The (1 0 0) facet of orthorhombic Na₅VO₅ (No. 57) (terminated by half a layer of Na₂O₂, with 2 O beneath, from the bulk band edges) was studied in r2SCAN, where its electron affinity equals 1.4 eV.

Within r2SCAN, the (1 0 2) facet of tetragonal Ba₂InO₃F (No. 129) (O-terminated, with In (out of InO), half a layer of Ba, O, O (out of InO) and F beneath, from the bulk band edges) is found to have an electron affinity of 0.9 eV.